Simulation summary

Lu₄Hf₂O₇N₂ [C2/m] by r²SCAN => formation energy -3.31 eV per atom
HfVF8 [Cmmm] by r2SCAN+rVV10 => formation energy -3.55 eV per atom
BiTeF [P6₃mc] by r²SCAN => electronic permittivity by r2SCAN 8.35
NaLa₂RuO₆ [P2₁/c] by r²SCAN => formation energy -2.66 eV per atom